{"formula": "amorphous SiO₂ with 4.1 OH/nm²", "case": "reaction O-H* + MoO2Cl2 → O-MoO2Cl* + HCl at a full inhibitor layer of butyltrihydroxysilane (bound by Si(nBu)(OH)3 + H* → SiC4H11O2* + H2O; 2.8 per nm²), 1.45 nm² surface unit cell, gas-phase pressure of 10 Pa", "xc": "transition-state theory on ωB97M-V//r2SCAN+rVV10", "remark": "not checked against measurements; an unconfirmed saddle; one patch of a glass that a learned potential made; the slab has a lower form; with estimated vibrations", "log10 of the surface reaction rate constant relative to the adsorbed state, k in s⁻¹, T = 400 °C": 3.1}